| Formula | Symmetry | Functional | Permittivity at 633 nm (ε1) | Permittivity at 633 nm (ε2) |
|---|---|---|---|---|
| Y2CoRu3 | R-3m | r²SCAN | -12 | 32 |
| Sc3IrGa2 | P4/mmm | r²SCAN | -0.52 | 25 |